{"formula": "Ni14CuAl", "sg": "Amm2", "xc": "DFT (r2SCAN)", "total magnetic moment per atom [μB per atom]": 0.55}
{"formula": "Am2AlH7", "sg": "C2/c", "xc": "DFT (r2SCAN)", "total magnetic moment per atom [μB per atom]": 1.40}